DFT results

Q: What does DFT (r2SCAN) give for rhombohedral Sc-Zr-Co compound Sc2ZrCo9 (R-3m)?
A: The largest local moment is 1.74 μ_B, the magnetic polarization J is 0.88 T, the absolute spin polarisation at the Fermi level is 56 % and the min(E_non-FM) − EFM is 49 meV per magnetic atom.

Task: estimate the DFT (r2SCAN) result for cubic yttrium copper oxide YCu3O4 (Pm-3n).
Answer: largest local moment 0.34 μ_B, magnetic polarization J 0.00 T, absolute spin polarisation at the Fermi level 0.00 % and min(E_non-FM) − EFM -13 meV per magnetic atom